Computed values

With PBEsol ΔSCF on r2SCAN+rVV10 geometries, we obtain for an O atom (in CHO2; bonded to C; accepting an H bond from O) of reacted HCOOH (split into CHO2 (on Al) and H (on O)) on amorphous Al2O3 with a surface OH density of 7.2 nm⁻² (coverage 0.90 × 10¹⁴ cm⁻²) (remark: one small patch, and a learned potential made the glass; the surface is metastable, as it has a lower form; other products may be lower) a core-level O 1s binding energy (from the vacuum level of the adsorbate-free surface, calibrated to one measured line) of 537.61 eV and a core-level O 1s binding-energy shift (relative to the substrate's own line) of 1.57 eV. With PBEsol ΔSCF on r2SCAN+rVV10 geometries, we obtain for a surface O atom (bonded to H and Si, and to Al of the adsorbate; donating an H bond to O; 0.1 Å above the adsorbate-free surface's top heavy atom) beside intact adsorbed AlEt3 on α-quartz SiO2(0001) with 9.7 geminal silanols per nm² (coverage 0.70 per nm²) (remark: its lab check passed, but had no case like this) a core-level O 1s binding energy (from the vacuum level of the adsorbate-free surface, calibrated to one measured line) of 538.91 eV and a core-level O 1s binding-energy shift (relative to the substrate's own line) of 0.93 eV. With HSE06 ΔSCF on r2SCAN+rVV10 geometries, we obtain for a surface O atom (bonded to 2 Hf, and to Hf of the adsorbate; 0.6 Å below the adsorbate-free surface's top heavy atom) beside the adsorbed product of the step O-HfBr3* + H2O → O-HfBr2(OH)* + HBr (earlier: HfBr4 binds at O-H and loses Br as HBr) on hydroxylated m-HfO2(-111) with terminal and bridging OH coverages of 2.3 and 2.3 nm⁻² (coverage 0.76 × 10¹⁴ cm⁻²) (remark: its lab check passed, but had no case like this; the product may have lower forms) a core-level O 1s binding energy (from the vacuum level of the adsorbate-free surface, calibrated to one measured line) of 535.32 eV and a core-level O 1s binding-energy shift (relative to the substrate's own line) of 0.12 eV.